First-principles data

compound & space group & case & functional & result \\
\hline
vacancy-ordered double perovskite cesium chloroplatinate & Fm-3m & under uniaxial strain of +1.6% in the [110] direction & PET-MAD-S 1.6 (machine-learned potential) & strain energy 0.376 meV atom⁻¹; uniaxial stress (+ tensile, − compressive) 0.248 GPa \\
tetragonal Al$_2$GeSe & I-42d, No. 122 & (001) in-plane biaxial strain of -2.4% & SevenNet-0 (machine-learned potential) & strain energy 5.394 meV atom⁻¹; ⟨σ$_∥$⟩ (tension positive) -1.519 GPa \\